First-principles data

Within LDA, the (11-20) facet of Ta2CN (#156) (6.5 Å film) is found to have a DOS near E_F (about ±0.2 eV) of 0.443 states/eV per atom.

The (10-10) surface of CoAl (R-3m) (3.9 Å film) was studied in PBE, where its DOS near E_F (about ±0.2 eV) equals 1.036 states/eV per atom, its spin polarization near E_F equals -45.21 % and its max. atomic spin moment m_s equals 1.389 Bohr magnetons.

The (11-20) facet of WMoN2 (#156) (4.4 Å film) was studied in r²SCAN+rVV10, where its DOS near E_F (about ±0.2 eV) equals 0.382 states/eV per atom.

Within PBE, the (100) facet of TiGeSb (#129) (5.5 Å film) is found to have a DOS near E_F (about ±0.2 eV) of 0.889 states/eV per atom.

The (010) facet of HfVO4 (#65) (6.6 Å film) was studied in PBEsol, where its DOS near E_F (about ±0.2 eV) equals 0.302 states/eV per atom, its spin polarization near E_F equals 100 % and its max. atomic spin moment m_s equals 1.054 Bohr magnetons.

Within r²SCAN, the (001) facet of CoFe (#13) (8.0 Å film) is found to have a DOS near E_F (about ±0.2 eV) of 0.629 states/eV per atom, a spin polarization near E_F of -61.71 % and a max. atomic spin moment m_s of 3.032 Bohr magnetons.

Within PBEsol, the (11-20) facet of millerite (NiS) (#160) (18.8 Å film) is found to have a DOS near E_F (about ±0.2 eV) of 0.451 states/eV per atom.

Within PBE, the (010) surface of MgScGe2 (Amm2) (4.0 Å film) is found to have a DOS near E_F (about ±0.2 eV) of 0.784 states/eV per atom.